* Si:Mn (Fd-3m, [Mn] = 7.7×10²⁰ cm⁻³, 1.56% of Si sites), regular array of uncharged dopant atoms, r2SCAN-optimized cell of the undoped host, site point group -43m, spin-orbit effects omitted: LAK on r²SCAN geometries (remark: not checked against measurements; the valence band edge is ill-defined) mean energy of the minority-spin Mn d level in the conduction band (above the valence band edge) 1.89 eV, bottom of the minority-spin Mn d level in the conduction band (above the valence band edge) 1.19 eV, top of the minority-spin Mn d level in the conduction band (above the valence band edge) 2.62 eV, filling of the minority-spin Mn d level in the conduction band 0.0 %, share on Mn of the minority-spin Mn d level in the conduction band 49 %